Simulation summary

Crystal; Space group; Functional; Remark; Result; measured
Li4ZnGa2; R-3m, No. 166; DFT (r2SCAN); -; "energy above competing phases 47 meV/atom; states at Fermi level 0.18 per eV per atom"; -
LiBaN; Pca2_1, No. 29; r2SCAN+rVV10; -; energy above competing phases 25 meV/atom; -
Sc4Zr2Si6O19N2; C2/m, No. 12; DFT (r2SCAN); -; energy above competing phases 51 meV/atom; -
K8Ag4InAl3As8; P222, No. 16; r2SCAN+rVV10; -; energy above competing phases 18 meV/atom; -
Zn2AuGaTe4; I-42m; r2SCAN+rVV10; with spin-orbit coupling; energy above competing phases 31 meV/atom; -
Sr3Ca6Sn2GeS12; P3m1; r2SCAN+rVV10; -; energy above competing phases 33 meV/atom; -
CaZrSb; P4/nmm, No. 129; DFT (r2SCAN); -; "energy above competing phases 17 meV/atom; states at Fermi level 0.27 per eV per atom"; -
Y2S3; Pnma; r2SCAN+rVV10; -; "energy above competing phases 6 meV/atom; cohesive energy 6.00 eV/atom"; Y2S3 (P21/m): cohesive energy 5.91 eV per atom (heats of formation)